formula & case & functional & remark & Bader effective charge of copper in the ground state [e] & Bader charge of Cu with the core hole (hole charge included) [e] \\
\hline
pristine copper (111) substrate & surface Cu atom (bonded to 9 Cu, and to O of the adsorbate; level with the adsorbate-free surface's top heavy atom; one of 2 alike) beside intact adsorbed W(CO)6, coverage = 1.14/nm2 & r2SCAN on r2SCAN+rVV10 geometries & at best metastable, as a reacted form is lower & 0.10 & 0.60 \\